First-principles data

Compound; Symmetry; System; Functional; Remark; Result; experiment
Co3Fe2; P3m1; uniaxial strain ε = -1% along [0001]; DFT-PBEsol; doubtful; "mean density of states in a window of roughly ±0.2 eV centred on E_F 1.250 states/eV per atom; DOS spin polarization near E_F -40.66 %"; -
tantalum disilicide (TaSi2); C2/m; -3% axial strain along [001] at fixed cross-section; DFT (LDA); -; calculated bandgap 0.00 eV; unstrained TaSi2 (P6222): band gap 0 eV (a metal, no gap)
Cl2FSn; I4/mmm; with the lattice vectors of PbCl2F; B1WC; -; calculated E_g^dir 3.135 eV; -
TaO2; I41/amd; -; SevenNet-0 (machine-learned potential); -; energy relative to the rutile phase 4.70 meV/atom; -
C4H3N3; Pc; +4.5% uniaxial strain along [001], other dimensions held; r2SCAN+D3(BJ)-ATM; -; conduction-band effective mass 3.63 m₀; -
Co4F13Na; I-4; -; DFT-r2SCAN; -; maximum site-projected spin moment 3.150 μ_B; -
BeHg4Se5; I-4; -1.6% biaxial strain parallel to (100); PET-OMat-S (machine-learned potential); -; "strain energy 2.528 meV/atom; average in-plane stress (tensile positive) -0.938 GPa"; -
AgGa2Pt3; P4/mmm; -; PET-OMAD-S (machine-learned potential); -; E_f -0.44 eV per atom; -
Ag2LiSe4Ta; P-42m; -; r2SCANh; -; calculated bandgap 2.25 eV; -
CuO7Sc4; C2/m; -; DFT (LDA); -; mean density of states in a window of roughly ±0.4 eV centred on E_F 0.068 states/eV per atom; -
As2Ba2Sr; P-3m1; -; SevenNet-0 (machine-learned potential); -; min. optical phonon freq. at Γ (imag. as negative) 50.96 cm^-1; -
S2Se4TiZr2; P3m1; +1% biaxial strain parallel to (0001); r2SCAN+D3(BJ); -; "strain energy 2.040 meV/atom; average in-plane stress (tensile positive) 1.430 GPa"; -